Calculated properties

* wurtzite gallium(III) nitride, Si_Ga–V_N, M_tot = 1 μ_B at q = +3, M_tot = 0 μ_B at q = +2, metastable state at q = +3: HSE06 (remark: one charge is never the lowest (negative U); the pair isn't bound at some charges; such values missed their lab check) reorganization energy in charge state +3, from the optimized geometry of charge state +2 0.83 eV, S (q = +3, from the q = +2 geometry) 30, effective vibrational energy ħΩ of the charge +3 state along the +3/+2 configuration coordinate 24 meV, reorganization energy in charge state +2, from the optimized geometry of charge state +3 0.97 eV, S (q = +2, from the q = +3 geometry) 29, effective vibrational energy ħΩ of the charge +2 state along the +3/+2 configuration coordinate 30 meV